Sc4NCl6 (Pbam), crystal structure from r2SCAN, cell edges c, a, b in order of increasing length
functional: HSE06 + Boltzmann transport with a constant relaxation time
remark: the same calculation in r2SCAN missed its lab check on Hall coefficients for a constant mean free path; so anisotropic that a polycrystal's value can lie far from the mean; numerically unsure, as it hardly conducts in one direction
ordinary low-field Hall coefficient RH for B ∥ a at 295 K (negative for electrons): -30.2 ×10⁻¹⁰ m³/C
ordinary RH (B ∥ b, B → 0, 295 K): -30.2 ×10⁻¹⁰ m³/C
low-field ordinary RH (295 K, H ∥ c): 92.6 ×10⁻¹⁰ m³/C
295 K ordinary Hall coeff. (low field, avg. over directions, − for electrons, + for holes): 10.7 ×10⁻¹⁰ m³/C

Ir3ScB4 (P63/m), relaxed using the r2SCAN functional
functional: LAK + Boltzmann transport with a constant relaxation time
remark: the same calculation in r2SCAN missed its lab check on Hall coefficients for a constant mean free path
ordinary low-field Hall coefficient RH for B ∥ a at 295 K (negative for electrons): 53.4 ×10⁻¹⁰ m³/C
low-field ordinary RH (295 K, H ∥ c): 17.0 ×10⁻¹⁰ m³/C
295 K ordinary Hall coeff. (low field, avg. over directions, − for electrons, + for holes): 41.3 ×10⁻¹⁰ m³/C

L21 AlNbNi2, relaxed using the r2SCAN functional
functional: r²SCAN with spin–orbit coupling + Boltzmann transport with a constant mean free path
remark: the same calculation in r2SCAN missed its lab check; the lattice has imaginary phonons at 295 K in one or more functionals
ordinary Hall coefficient for ωcτ ≪ 1 at 295 K (RH < 0 for electrons): 3.01 ×10⁻¹⁰ m³/C

LaNiAsO (P4/nmm), r2SCAN structure
functional: PBEsol + Boltzmann transport with a constant relaxation time
remark: the same calculation in r2SCAN missed its lab check on Hall coefficients for a constant mean free path; the mean Hall coefficient's sign depends on the scattering that is assumed; so anisotropic that a polycrystal's value can lie far from the mean; numerically unsure, as it hardly conducts in one direction
ordinary low-field Hall coefficient RH for B ∥ a at 295 K (negative for electrons): -3.07 ×10⁻¹⁰ m³/C
low-field ordinary RH (295 K, H ∥ c): -1.10 ×10⁻¹⁰ m³/C
295 K ordinary Hall coeff. (low field, avg. over directions, − for electrons, + for holes): -2.41 ×10⁻¹⁰ m³/C